DFT results

crystal, symmetry, case, method, remark, isotropic ⁹¹Zr hyperfine coupling a [MHz]
monoclinic ZrO2, P21/c, "C on O's site next to Mg on Zr's site, charge +1, spin 1/2, on the O site with 3 Zr at a mean 2.09 Å, about C1 symmetry, nucleus: Zr with 7 O at 2.10 to 2.20 Å, 3.36 Å from the atom with the most spin", DD-PBE0 on HSE06 geometries, this charge is never the stable one; the isotropic part is numerically unsure by about 3 MHz; the isotropic part lacks core polarization, -9.22